Calculated properties

1. interstitial H near the interface of Si3N4 on the polar faces of GaN, in a-Si3N4, 2.5 Å from the Si3N4/GaN(000-1) interface (N face, interface 2), bound to 1 N for q = +1 and 1 Si for q = -1: HISS (remark: one site in one model; a metastable level in HSE06; the H stays a proton, with its electrons on the stack's own atoms; its depth differs with its charge; the same calculation in HSE06 missed its lab check) 0/-1 trap level above the GaN valence band edge 2.99 eV
2. V_N near the interface of coherently strained Al0.25Ga0.75N on GaN(0001), 0.9 Å into the GaN from interface 2 (N-face (000-1) GaN against Al0.25Ga0.75N), site bonded to 1 Al + 3 Ga: TASK (remark: one site in one model; a metastable level in HSE06; the same calculation in HSE06 missed its lab check) +3/+2 trap level above the GaN valence band edge 0.21 eV
3. O vacancy near the SiO2/polar-GaN interfaces, 1.8 Å into the amorphous SiO2 from interface 2, the N face, (000-1), of GaN against SiO2, at a site bonded to 1 Ga + 1 Si: TASK (remark: one site in one model; a metastable level in HSE06; the defect moves or rebonds away from this site; not converged with the cell's size; the same calculation in HSE06 missed its lab check) +2/+1 trap level above the GaN valence band edge 2.39 eV, +1/0 trap level above the GaN valence band edge 0.92 eV
4. near-interface H_i at the GaN(0001)/Al2O3 interface, 0.8 Å into GaN from interface 2, N face (000-1) of GaN against Al2O3, bonded to 1 N at charge +1 and to 3 Al at charge -1: HISS (remark: one site in one model; its depth differs with its charge; the same calculation in HSE06 missed its lab check) +1/-1 trap level above the GaN valence band edge 3.44 eV
5. an N vacancy near the interface of pseudomorphic Al0.5Ga0.5N on GaN(0001), 1.0 Å into the Al0.5Ga0.5N from interface 1, the Ga face, (0001), of GaN against Al0.5Ga0.5N, at a site bonded to 1 Al + 3 Ga: TASK (remark: one site in one model; the same calculation in HSE06 missed its lab check) +1/0 trap level above the GaN valence band edge 2.78 eV, 0/-1 trap level above the GaN valence band edge 2.92 eV
6. interstitial H near the interface of Al2SiO5 on GaN(0001), 5.1 Å into the GaN from interface 2, the N face, (000-1), of GaN against Al2SiO5, bonded to 1 Ga + 1 N at charge +1, bonded to 3 Ga at charge -1: HISS (remark: one site in one model; the same calculation in HSE06 missed its lab check) +1/-1 trap level above the GaN valence band edge 3.22 eV